Simulation summary

SnMe3(NEt2), 250 °C | B3LYP-D3(BJ) saddle energies with OrbMol vibrations in transition-state theory and a hole-coating simulation | log10 of the exposure that coats the hole, in Pa·s 1.51
Ac2RhSiAs (space group P4/nmm, #129) | r2SCAN | density 7.91 g/cm³ | energy above competing phases 120 meV/atom | cohesive energy 5.21 eV/atom | states at Fermi level 0.63 per eV per atom
Sr2BN2Br (space group R-3m) | r2SCAN | volume 21.7 Å³ per atom
AcIr2(1 1 1) surface (space group Fd-3m, #227) | PBE | work function 2.72 eV
(Na, O) defect pair in the Ga21In15N36 layer (d = 10 nm) | VASP (PBE+U) | level above the valence edge 0.8398 eV | barrier to electron capture 0.206 eV | log10 of the SRH lifetime -7.37 s | log10 of the internal quantum efficiency at 10 A/cm² 1.15 %
HfO2: the (−111) surface of monoclinic HfO2 with 2 F and 2 H added, and 1 O removed, structure fc70f2 | Our DFT code (PBEsol) | energy from the start -2.87 eV
LaZrGe (space group I4/mmm, #139) | r2SCAN+rVV10 | volume 25.7 Å³ per atom
LaSbS (space group I4/mmm, #139) | r2SCAN+rVV10 | volume 26.3 Å³ per atom
Y2Co2I (space group P-6m2, #187) | r2SCAN | energy above competing phases -25 meV/atom | states at Fermi level 0.37 per eV per atom
F–Si–O–Si(NH)–H dimer structure | Quantum ESPRESSO (PBE, equivalent core) | O 1s shift -0.38 eV | Si 2p shift of the right atom 1.40 eV
PbSi2O5 (space group Pmn21, #31) | r2SCAN | formation energy -2.57 eV per atom
WSe2, doped with 10^20.65 cm⁻³ Nb, grown at 1100 °C with anion share 0.5 | HSE06 defect energies with mass action | log10 of the holes per cm³ 20.65 | log10 of the solubility per cm³ 21.03 | supersaturation -0.260 eV
alpha-zirconium nitride chloride(0 0 1) surface (space group Pmmn, #59) | band alignment in G0W0 (on r2SCAN's bands) | ionisation energy by G0W0 at the most stable face 7.49 eV | electron affinity by G0W0 4.31 eV
L21 NdCu2In(1 1 0) surface | learned potential, on a structure that it relaxed and DFT didn't | adsorption energy of H by a learned potential, which relaxed the structure -0.87 eV | adsorption energy of CH3 by a learned potential, which relaxed the structure -0.06 eV | adsorption energy of H less that of CH3 by a learned potential, which relaxed the structure -0.81 eV
ThOsIrSiP (space group P4/nmm, #129) | r2SCAN | energy above competing phases 34 meV/atom | states at Fermi level 0.46 per eV per atom
RbKZrO3 (space group C2/c, #15) | r2SCAN+rVV10 | formation energy -2.71 eV per atom
NpCu2As2 (space group P-3m1) | r2SCAN | volume 18.9 Å³ per atom
SiO2: α-quartz with 3 O added, in charge state −2, structure ab2abc | Our DFT code (PBEsol) | energy from the start -0.30 eV
TiTeS (space group P3m1, #156) | rev-vdW-DF2 | barrier to sliding 0.79 meV/Å² | barrier to sliding, at the harder gap if there are two 1.40 meV/Å²
corundum-type Mg4Nb2O9, neutral O-site vacancy, O-rich | r2SCAN | formation energy 6.11 eV
LuAP perovskite | r2SCAN | binding energy of a hydrogen-like donor 41.21 meV | orbital radius of a hydrogen-like donor 11.0 Å | static permittivity that screens a point charge 15.6
(Ba, O) defect pair in the Al1Ga17In18N36 layer (d = 4 nm) | VASP (PBE+U) | level above the valence edge 0.6305 eV | barrier to electron capture 0.257 eV | log10 of the SRH lifetime -7.60 s
Pt6Tl4B (space group R-3m, #166) | r2SCAN | magnetic moment 0.00 μB per atom
BaCu2Te2 (space group Pnma, #62), interstitial H | the study of a defect (r2SCAN+rVV10, against HSE06's band edges) | defect's formation energy in mid-gap, under the growth that favours it 1.50 eV
CdI2-type zirconium ditelluride | r2SCAN | density 5.89 g/cm³ | energy above competing phases -86 meV/atom | cohesive energy 4.48 eV/atom | states at Fermi level 0.14 per eV per atom; vs measured: density = 6.38 g/cm³, cohesive energy = 4.58 eV per atom (heats of formation)
LiPdZn(1 3 0) surface (space group Cmmm, #65) | r2SCAN | surface energy 1.03 J/m²
lanthanum oxytelluride (La2O2Te) (space group I4/mmm, #139) | an optimally tuned hybrid (PBE-based) | tuned share of exact exchange at short range 31.9 % | spread of the Wannier function that it's tuned on 3.46 Å²
ZrN on 2.3 nm HfO2 and 0.7 nm SiO2, cap plane with 2 Al and 1 Zr, oxygen plane with 3 vacant, contact plane with 4 vacant, second plane with 2 O | VASP (PBE) | threshold voltage 0.335 V | channel charge 4.96 10¹²/cm² | effective work function 4.55 eV
LuCuOSe (space group P4/nmm, #129) | HSE06 | calculated least direct gap 2.30 eV
ZnTe, doped with 10^16.9 cm⁻³ As, grown at 600 °C with anion share 0.3 | VASP (PBEsol with hybrid band edges) | log10 of the holes per cm³ 16.86 | log10 of the compensating charge per cm³ 12.73 | supersaturation -0.537 eV
ThNTe(1 0 5) surface (space group I4/mmm, #139) | r2SCAN+rVV10 | work function 4.84 eV
Pd2CuAg5 (space group I4mm, #107) | r2SCAN | volume 15.9 Å³ per atom